Computed values

| formula | symmetry | system | theory | remark | result |
|---|---|---|---|---|---|
| α-quartz silica | #154 | aluminum dopant on a silicon site complexed with an oxygen vacancy, charge 0, spin 1/2, about C1 symmetry, nucleus: Si with 3 O at 1.60 to 1.61 Å, with the most spin | HSE | this charge is never the stable one; the isotropic part lacks core polarization | ²⁹Si A-tensor principal component of least magnitude -666 MHz; intermediate-magnitude principal value of the ²⁹Si hyperfine tensor -667 MHz; largest-magnitude principal value of the ²⁹Si hyperfine tensor -802 MHz |
| a free-standing (110) film of 7 cation layers cut from zinc blende (F-43m) GaN | - | indexed on a 4.5 × 4.5 × 4.5 Å cell, bare | r²SCAN on r²SCAN+rVV10 geometries | not checked against measurements | surface formation energy (mean of both faces) 2.03 J m⁻²; relative energy (bulk P63mc wurtzite taken as zero) 532.3 meV per cation; energy of the crystal that it was cut from relative to the bulk wurtzite (P63mc) phase 13.8 meV per cation; unsigned vacuum potential jump ΔV$_{vac}$ between opposite faces 0.00 eV |
| InGaZnO$_{4}$ (amorphous) | - | O atom (bonded to 1 In and 2 Ga; 3.46 Å from the defect) at an O vacancy holding one H (charge -1; as H on metal; the missing O was bonded to 2 In and 1 Ga; nearest metals Ga at 2.1 Å, Ga at 2.3 Å, In at 2.6 Å, In at 2.8 Å and In at 3.5 Å) | HSE06 on r²SCAN geometries | such values missed their lab check; a learned potential made the glass; it may ionize in a larger cell; metals trap two of the electrons, and in HSE06 such forms are almost never as stable as charge +1 | oxygen-17 quadrupolar coupling C_Q 4.84 MHz |
| the reaction SiHBr* → SiBr* + H* on Si-terminated C49-TiSi2(021) (axes a < c < b) | - | - | rev-vdW-DF2 | not checked against measurements | reaction energy with each species adsorbed separately -0.48 eV |